When Ca2FeH6 (space group Fm-3m) is calculated with MACE-MPA-0 (machine-learned potential), the longitudinal speed of sound in a polycrystal is 6.958 km/s, the transverse speed of sound in a polycrystal is 4.191 km/s and the elastic Debye temperature is 654.0 K.